{"formula": "initially bare Ge(100), with buckled dimers (p(2×2)), then modified (added F: 12.5 per nm²)", "case": "recoil ejection of F from the surface, kick along the outward normal to the F atom, which has 1 F-Ge bond to the surface and is outermost, 1.28 nm² cell at 0 K, one trajectory after a recoil of 5.395 eV", "xc": "r2SCAN molecular dynamics", "greatest force pulling the F back [eV/Å]": 4.09, "rise of the F at the greatest force [Å]": 0.36, "angle of its flight from the normal (as the F comes clear) [degrees]": 1, "kinetic energy of its lateral motion (as the F comes clear) [eV]": 0.00, "kinetic energy of the slab (as the F comes clear) [eV]": 0.28, "largest displacement in the slab (as the F comes clear) [Å]": 0.44}
{"formula": "GaN (hexagonal, P63mc) with 2.78% Zr occupancy on the Ga site (1.2×10²¹ cm⁻³)", "case": "regularly spaced neutral dopants, constrained to the pristine r2SCAN cell, no SO coupling", "xc": "HSE06 on r2SCAN geometries", "remark": "not checked against measurements", "dopant scattering potential for electrons (rms matrix element times cell volume, between states 0.61 Å⁻¹ apart and 1.21 eV from the band edge) [eV Å³]": 25}
{"formula": "Nb2N", "sg": "No. 162", "case": "point defect F_i, most favorable position, F surrounded by 4 Nb and 3 N atoms", "xc": "r2SCAN", "Bader charge of F [e]": -0.83, "Bader volume of F [Å³]": 7.8}
{"formula": "W", "sg": "No. 223", "case": "A15 phase, under uniaxial tensile stress along [100]", "xc": "r2SCAN", "remark": "past the first instability in r2SCAN", "transverse strain (along [010], at 30% tensile strain) [%]": -5.1, "transverse strain (along [010], at 32.5% tensile strain) [%]": -5.3, "transverse strain (along [010], at 35% tensile strain) [%]": -5.6, "transverse strain (along [010], at 37.5% tensile strain) [%]": -5.8, "transverse strain (along [010], at 40% tensile strain) [%]": -6.1}
{"formula": "a-InGaZnO4 obtained at a quenching rate of 3 K ps⁻¹", "case": "O atom (bonded to 2 In and 1 Zn; 1.56 Å from the defect) at an O vacancy holding two H (charge +2; as one H on metal and a hydroxyl; the missing O was bonded to 2 In and 2 Zn; nearest metals In at 2.1 Å, In at 2.1 Å, Zn at 2.2 Å, Zn at 2.5 Å and Ga at 3.4 Å)", "xc": "r2SCAN", "remark": "not checked against measurements; a learned potential made the glass; without the cell's charged background, about 0.2 eV higher per unit of positive charge; with the core hole its sign may differ", "initial-state O 1s binding-energy shift (relative to its element's mean in the defect-free film) [eV]": 0.04, "initial-state O 1s binding-energy shift (relative to the same atom without the defect) [eV]": 0.44}
{"formula": "Rh", "sg": "Fm-3m", "case": "Cu-C pair (Cu on Rh's site and interstitial C), 108-site supercell", "xc": "PBEsol on rescaled r2SCAN geometries", "remark": "not checked against measurements", "binding energy (of the most stable configuration found, positive if they attract) [eV]": 0.150}
{"formula": "cubic Y2O3", "sg": "No. 206", "case": "Zr_Y–H_i pair, charge -1, spin 1/2, on the Y site with 6 O at a mean 2.28 Å, about C1 symmetry, nucleus: Y with 6 O at 2.25 to 2.36 Å, 3.78 Å from the atom with the most spin", "xc": "HSE06", "remark": "hardly checked against measurements for such a metal; the isotropic part lacks core polarization", "isotropic ⁸⁹Y hyperfine coupling a [MHz]": -2.63, "axial ⁸⁹Y hyperfine coupling b (A∥ = a + 2b) [MHz]": -1.37}
{"formula": "stibnite (Sb2S3)", "case": "vanadium substituting for Sb, at the 4c position, 5 × S at ⟨d⟩ = 2.70 Å", "xc": "DD-RSH-CAM", "remark": "this method missed its lab check on levels", "emission width at 300 K (electron capture at charge 0) [eV]": 0.38}